Computed values

[r²SCAN] CdTe (F-43m) with N replacing 3.12% of the Te atoms (4.5×10²⁰ cm⁻³), periodic array of neutral dopants, at the undoped r2SCAN+rVV10 lattice, no spin-orbit coupling (remark: not checked against measurements): E_VBM − E_F of the pure host at equal hole concentration with a homogeneous compensating background charge = 0.126 eV
[r²SCAN] InSb (F-43m) with Ge replacing 1.56% of the Sb atoms (2.3×10²⁰ cm⁻³), periodic array of neutral dopants, at the undoped r2SCAN+rVV10 lattice, no spin-orbit coupling (remark: not checked against measurements): hole Fermi energy measured down from the top of the valence band = 0.126 eV, E_C − E_F = 0.220 eV
[r²SCAN] GaP (F-43m) with Si replacing 1.56% of the P atoms (3.9×10²⁰ cm⁻³), periodic array of neutral dopants, at the undoped r2SCAN lattice, no spin-orbit coupling (remark: not checked against measurements): hole Fermi energy measured down from the top of the valence band = 0.128 eV, E_C − E_F = 1.887 eV
[LAK on r²SCAN geometries] GaP (F-43m) with Mg replacing 3.12% of the Ga atoms (7.7×10²⁰ cm⁻³), periodic array of neutral dopants, at the undoped r2SCAN lattice, no spin-orbit coupling (remark: not checked against measurements): hole Fermi energy measured down from the top of the valence band = 0.191 eV, E_C − E_F = 2.426 eV
[r²SCAN on r²SCAN+rVV10 geometries] γ-InSe in space group R3m with As on 6.25% of its Se sites, N(As) = 1.1×10²¹ cm⁻³, bulk layered crystal, periodic array of neutral dopants, site beside 3 In (in its layer's lower half, along z), at the undoped r2SCAN+rVV10 lattice, site symmetry 3m, no spin-orbit coupling (remark: not checked against measurements; another form is close in energy, and other methods may prefer it): E_VBM − E_F of the pure host at equal hole concentration with a homogeneous compensating background charge = 0.462 eV
[r²SCAN] AlP (F-43m) with Zn on 3.12% of the Al sites (7.6×10²⁰ cm⁻³), periodic array of neutral dopants, at the undoped r2SCAN lattice, no spin-orbit coupling (remark: not checked against measurements): E_VBM − E_F of the pure host at equal hole concentration with a homogeneous compensating background charge = 0.129 eV
[LAK on r²SCAN geometries] Tl-doped Si₃Ge (P-4m2, 2.08% of Si sites substituted, 7.5×10²⁰ cm⁻³), ordered alloy, periodic array of neutral dopants, site beside 2 Si and 2 Ge, at the undoped r2SCAN lattice, site symmetry mm2, no spin-orbit coupling (remark: not checked against measurements; another form is close in energy, and other methods may prefer it): Fermi level depth below the valence band maximum (undoped host, rigid-band approximation, same hole concentration) = 0.279 eV, D(E_F) for rigid bands of the pure host at matched hole density = 4.5e+21 per eV per cm³
[r²SCAN] Zn-substituted AlSb (F-43m, Al-site dopant fraction 6.25%, dopant concentration 1.1×10²¹ cm⁻³), periodic array of neutral dopants, at the undoped r2SCAN+rVV10 lattice, no spin-orbit coupling (remark: not checked against measurements): E_VBM − E_F of the pure host at equal hole concentration with a homogeneous compensating background charge = 0.271 eV
[TASK on r²SCAN geometries] GaP (F-43m) with Cd replacing 1.56% of the Ga atoms (3.9×10²⁰ cm⁻³), periodic array of neutral dopants, at the undoped r2SCAN lattice, no spin-orbit coupling (remark: not checked against measurements): hole Fermi energy measured down from the top of the valence band = 0.135 eV, E_C − E_F = 2.436 eV
[LAK on r²SCAN geometries] InSb (F-43m) with Sn replacing 3.12% of the Sb atoms (4.5×10²⁰ cm⁻³), periodic array of neutral dopants, at the undoped r2SCAN+rVV10 lattice, no spin-orbit coupling (remark: not checked against measurements): hole Fermi energy measured down from the top of the valence band = 0.188 eV, E_C − E_F = 0.501 eV
[r²SCAN on r²SCAN+rVV10 geometries] HfS₂ in space group P-3m1 doped to 6.2×10²⁰ cm⁻³ with N on the S sublattice (2.08% of sites), bulk layered crystal, periodic array of neutral dopants, at the undoped r2SCAN+rVV10 lattice, no spin-orbit coupling (remark: not checked against measurements): hole Fermi energy measured down from the top of the valence band = 0.117 eV, E_C − E_F = 1.596 eV
[TASK on r²SCAN geometries] Mg-substituted GaAlAs₂ (P-4m2, 12.5% of the Al sublattice, dopant concentration 1.4×10²¹ cm⁻³), ordered alloy, periodic array of neutral dopants, at the undoped r2SCAN lattice, no spin-orbit coupling (remark: not checked against measurements): Fermi level depth below the valence band maximum (undoped host, rigid-band approximation, same hole concentration) = 0.296 eV, D(E_F) for rigid bands of the pure host at matched hole density = 7.4e+21 per eV per cm³